Ti₂AlC [P6₃/mmc], Al vacancy migration, self-diffusion by optB86b-vdW on r2SCAN geometries (remark: not checked against measurements; activation energies built on it missed their lab check) => activation energy for migration within the (001) plane 0.80 eV
CH₂OH(a) → HCHO(a) + H(a) on the Si-terminated (111) face of TiSi₂, Strukturbericht C54 by rev-vdW-DF2 (remark: this method missed its lab check) => reaction barrier measured from the adsorbed reactant 0.69 eV
Sr + Rh system (two neutral atoms in free space), lowest state identified, atoms colliding head-on, vs. initial relative kinetic energy by scalar-relativistic MP2 (remark: not checked against measurements; far from CCSD(T), as second order isn't enough) => classical turning point at 10 eV 1.533 Å
the reaction COOH* → CO* + OH* on Ru/Si-terminated CsCl-type RuSi(110) by harmonic transition-state theory on optB88-vdW//rev-vdW-DF2 (remark: the same calculation in rev-vdW-DF2 missed its lab check on barriers) => log10 of the rate constant of the forward reaction in s⁻¹ at 200 °C 10.5, log10 of the rate constant of the forward reaction in s⁻¹ at 300 °C 11.1, log10 of the rate constant of the forward reaction in s⁻¹ at 400 °C 11.5, log10 of the site-normalized backward rate constant in s⁻¹ at unit coverages, 300 °C -0.1